Simulation summary

CH₃CH* + O* -> CH₂CH* + OH* on Rh (100); optB88-vdW//rev-vdW-DF2 (remark: the same calculation in rev-vdW-DF2 missed its lab check; a lower path, on which other bonds change too, may exist); Ea relative to separately adsorbed reactants 1.09 eV
surface reaction Ti(CH₃)Cl₃* + AlI₂* ⟶ Ti(CH₃)Cl₂* + AlClI₂* on the Al-terminated Al₃Ti(110) slab; optB88-vdW//rev-vdW-DF2 (remark: the same calculation in rev-vdW-DF2 missed its lab check); Ea relative to separately adsorbed reactants 0.43 eV
reaction H2* + I* → HI* + H* on Si-terminated ZrSi2(021) (axes c < a < b); optB88-vdW//rev-vdW-DF2 (remark: the same calculation in rev-vdW-DF2 missed its lab check); Ea relative to separately adsorbed reactants 1.42 eV
the reaction SiH4* + F* → SiH3* + HF* on Ru(0001) precovered with 11.8 F per nm², 1.02 nm² cell; rev-vdW-DF2 (remark: this method missed its lab check on clean surfaces' barriers; the barrier may be too high, as the path starts above the reactants' lowest state; only an estimate, as no saddle converged); Ea relative to separately adsorbed reactants 1.59 eV
the reaction Co(tmeda)Cl2* + AlCl3* → Co(tmeda)Cl* + AlCl4* on Al/Co-terminated CoAl(110), tmeda: tetramethylethylenediamine; optB88-vdW//rev-vdW-DF2 (remark: the same calculation in rev-vdW-DF2 missed its lab check; the program warned about an electronic state; a lower minimum lies just before the saddle; only an estimate, as no saddle converged; further bonds break past the saddle); Ea relative to separately adsorbed reactants 0.38 eV
reaction Hf(NH₂)F₃* + H* → Hf(NH₂)F₂* + HF* on the Hf/N-terminated HfN(100) surface; rev-vdW-DF2 (remark: this method missed its lab check; a lower path, on which other bonds change too, may exist; freeing the products takes more than this barrier; a much lower path may exist; the saddle is mainly another motion than the bond's breaking; a reactant or product has no intact minimum); Ea relative to separately adsorbed reactants 3.08 eV
surface reaction AlH₃* + NiCl₂* ⟶ AlH₃Cl* + NiCl* on the Al-terminated NiAl(100) slab; RPBE//rev-vdW-DF2; Ea relative to separately adsorbed reactants 0.47 eV
reaction IrF6* + H* → IrF5* + HF* on Si-terminated IrSi(011) (axes b < a < c) precovered with 10.2 H per nm², in-plane cell area 1.57 nm²; rev-vdW-DF2 (remark: this method missed its lab check on clean surfaces' barriers; the barrier may be too low, as DFT didn't follow the whole path; DFT didn't follow the whole path; further bonds break past the saddle); Ea relative to separately adsorbed reactants 1.58 eV
reaction Cu(Cp)* + H* → Cu* + CpH* on Al/Cu-terminated η2-CuAl(001) (axes b < c < a); RPBE//rev-vdW-DF2 (remark: the saddle is only one stage's, and another may be higher; DFT didn't follow the whole path); Ea relative to separately adsorbed reactants 1.45 eV
reaction MoH2Cp2* + H* → MoHCp2* + H2* on Mo/N-terminated β-Mo2N(001); optB88-vdW//rev-vdW-DF2 (remark: the same calculation in rev-vdW-DF2 missed its lab check; an adsorbate's ring lies on the surface, and has nearly left its metal; only an estimate, as no saddle converged); Ea relative to separately adsorbed reactants 2.32 eV
surface reaction HfF₄* + SiH₃* → HfF₃* + SiH₃F* on the Si-terminated HfSi(210) surface (axes b < c < a); optB88-vdW//rev-vdW-DF2 (remark: the same calculation in rev-vdW-DF2 missed its lab check); Ea relative to separately adsorbed reactants 0.99 eV
the reaction SiH4* + Br* → SiH3* + HBr* on Si-terminated NbSi2(10-12) precovered with 6.5 Br per nm², 1.53 nm² cell; r2SCAN+rVV10//rev-vdW-DF2 (remark: the same calculation in rev-vdW-DF2 missed its lab check on clean surfaces' barriers; the surface itself rearranges; the barrier may be too high, as the path starts above the reactants' lowest state; the layer rearranges into a higher form than its reference, and a lower one may exist); Ea relative to separately adsorbed reactants 2.13 eV; reverse activation barrier from the separately adsorbed products 1.67 eV
the reaction Al(N(CH3)2)2* + NiCl2* → Al(N(CH3)2)2Cl* + NiCl* on Al-terminated Ni2Al3(10-11); r2SCAN+rVV10//rev-vdW-DF2 (remark: the same calculation in rev-vdW-DF2 missed its lab check); Ea relative to separately adsorbed reactants 0.76 eV
reaction Ir(acac)(CO)2* + O* → Ir(acac)(CO)* + CO2* on Ir(111) precovered with 7.4 O per nm², 1.61 nm² cell, acac: acetylacetonate; r2SCAN+rVV10//rev-vdW-DF2 (remark: the same calculation in rev-vdW-DF2 missed its lab check on clean surfaces' barriers; the barrier may be too low, as DFT didn't follow the whole path); Ea relative to separately adsorbed reactants 1.86 eV
reaction SiCl* + H* → HCl* + Si* on Ni-terminated δ-Ni2Si(100) (axes b < a < c) precovered with 15.3 Si per nm², in-plane cell area 1.05 nm²; RPBE//rev-vdW-DF2 (remark: the surface itself rearranges; the barrier may be too high, as the path starts above the reactants' lowest state); Ea relative to separately adsorbed reactants 1.70 eV
surface step CoH* + H* → Co* + H₂* on the Co/Si-terminated CoSi₂(110) surface; rev-vdW-DF2 (remark: this method missed its lab check; only an estimate, as no saddle converged); Ea relative to separately adsorbed reactants 0.36 eV
reaction MoCp2* + H* → Mo(Cp)* + CpH* on Si-terminated Mo5Si3(110); optB88-vdW//rev-vdW-DF2 (remark: the same calculation in rev-vdW-DF2 missed its lab check; the saddle is only one stage's, and another may be higher; the barrier may be far too high, as the path may not begin at the reactant's lowest pose; DFT didn't follow the whole path; the saddle is mainly another motion than the bond's breaking); Ea relative to separately adsorbed reactants 1.99 eV
the reaction H2* + Cl* → HCl* + H* on Mo(321) precovered with 7.2 Cl per nm², 1.11 nm² cell; RPBE//rev-vdW-DF2 (remark: the barrier may be too high, as the path starts above the reactants' lowest state); Ea relative to separately adsorbed reactants 1.77 eV; reverse activation barrier from the separately adsorbed products 0.90 eV
elementary step Si₃H₈(ads) + F(ads) → SiH₃SiH₂SiH₂(ads) + HF(ads) on tetragonal WSi₂(112) (Si termination) precovered with 14.5 F nm⁻², in-plane cell area 1.24 nm²; RPBE//rev-vdW-DF2 (remark: the surface itself rearranges; the layer rearranges into a lower form than its reference; the layer has a lower arrangement that the search missed; may include a further rebuilding of the surface); Ea relative to separately adsorbed reactants 2.12 eV
the reaction ZrCpCl3* + AlH2* → ZrCpCl2* + AlH2Cl* on Al-terminated D023-ZrAl3(110); rev-vdW-DF2 (remark: this method missed its lab check; the barrier may be too low, as DFT didn't follow the whole path); Ea relative to separately adsorbed reactants 0.30 eV
reaction Ti(CH3)2Cp2* + H* → Ti(CH3)2(Cp)* + CpH* on Si-terminated C54-TiSi2(111) precovered with 13.2 H per nm², in-plane cell area 1.82 nm²; optB88-vdW//rev-vdW-DF2 (remark: the same calculation in rev-vdW-DF2 missed its lab check on clean surfaces' barriers; the surface itself rearranges; the layer rearranges into a lower form than its reference; the layer has a lower arrangement that the search missed; the search may have missed a lower arrangement of the layer; may include a further rebuilding of the surface; only an estimate, as no saddle converged); Ea relative to separately adsorbed reactants 1.68 eV
Al(CH₃)₃F(a) + PtF₅(a) → Al(CH₃)₂F(a) + Pt(CH₃)F₅(a) on a Pt(111) surface; r2SCAN+rVV10//rev-vdW-DF2 (remark: the same calculation in rev-vdW-DF2 missed its lab check; a bond is so stretched that an adsorbate may be little more than its pieces; a lower minimum lies just before the saddle; only an estimate, as no saddle converged); Ea relative to separately adsorbed reactants 1.29 eV
reaction Al(CH3CH(CH2)CH3)* + H* → Al* + CH3CH(CH3)CH3* on Al/Cu-terminated θ-CuAl2(101); optB88-vdW//rev-vdW-DF2 (remark: the same calculation in rev-vdW-DF2 missed its lab check); Ea relative to separately adsorbed reactants 1.60 eV
MoOCl₄* + SiI₃* → MoOCl₃* + SiClI₃* over the Si-terminated (101̄1) surface of the hexagonal polymorph of MoSi₂; rev-vdW-DF2 (remark: this method missed its lab check; the surface itself rearranges; an adsorbate has partly split; the path may rise further; only an estimate, as no saddle converged; further bonds break past the saddle); Ea relative to separately adsorbed reactants 1.93 eV
the reaction Ta(CH3)2(NH)Cl2* + H* → Ta(CH3)(NH)Cl2* + CH4* on N-terminated ε-TaN(10-11); rev-vdW-DF2 (remark: this method missed its lab check; a lower path, on which other bonds change too, may exist; the barrier may be far too high, as the path may not begin at the reactant's lowest pose); Ea relative to separately adsorbed reactants 2.05 eV
step in which adsorbed RuCl₄ and adsorbed AlH₃ react to give adsorbed AlH₃Cl and adsorbed RuCl₃ on Al/Ru-terminated RuAl(110); optB88-vdW//rev-vdW-DF2 (remark: the same calculation in rev-vdW-DF2 missed its lab check; only an estimate, as no saddle converged; further bonds break past the saddle); Ea relative to separately adsorbed reactants 0.98 eV
reaction WH2Cp2* + H* → WH2(Cp)* + CpH* on W(110); optB88-vdW//rev-vdW-DF2 (remark: the same calculation in rev-vdW-DF2 missed its lab check; an adsorbate's ring lies on the surface, and has nearly left its metal; the saddle is only one stage's, and another may be higher; the barrier may be far too high, as the path may not begin at the reactant's lowest pose; DFT didn't follow the whole path); Ea relative to separately adsorbed reactants 1.26 eV
reaction Sc(N(CH3)2)2* + H* → Sc(N(CH3)2)* + HN(CH3)2* on Sc/Si-terminated ScSi(010) (axes c < a < b); r2SCAN+rVV10//rev-vdW-DF2 (remark: the same calculation in rev-vdW-DF2 missed its lab check; the saddle is only one stage's, and another may be higher; a lower minimum lies just before the saddle; DFT didn't follow the whole path); Ea relative to separately adsorbed reactants 1.72 eV